DFT results

Crystal & System & Functional & Remark & Relative energy of the final state (zero: separated neutral dangling bond and NH$_{3}$ gas molecule) [eV] \\
\hline
O_2Ge≡Si• near the interface of SiO$_{2}$ on Ge(001) & 1.1 Å into the amorphous SiO2 from interface 2, total charge 0, reaction: Si• + NH3 → Si-NH2 + H & LC-ωPBE & one path at one site in one model; the bonds that change differ from those named; the released atom ends up bonded, not free; an end point may not be fully relaxed; the path dips below its end; the products have a lower arrangement; not checked against measurements & 0.02 \\